Sn4Cu9Sr (I4/mcm) by r2SCAN -> shear modulus G 54 GPa, modulus of elasticity in tension 138 GPa
Heusler AlNbNi2 by r2SCAN -> shear modulus G 61 GPa, modulus of elasticity in tension 165 GPa
Cd2Mg4N (I41/amd) by r2SCAN -> shear modulus G 38 GPa, modulus of elasticity in tension 96 GPa
IrLa3Ge2 (Pnma) by PBEsol -> shear modulus G 26 GPa, modulus of elasticity in tension 68 GPa
Ag3MgBa4 (Pmm2) by r2SCAN -> shear modulus G 8 GPa, modulus of elasticity in tension 22 GPa
YNi2B2 (C2/c) by r2SCAN -> shear modulus G 75 GPa, modulus of elasticity in tension 196 GPa
BiK3Te3 (P213) by r2SCAN -> shear modulus G 7 GPa, modulus of elasticity in tension 17 GPa
ZnCa2AsN (P21/m) by r2SCAN -> shear modulus G 42 GPa, modulus of elasticity in tension 103 GPa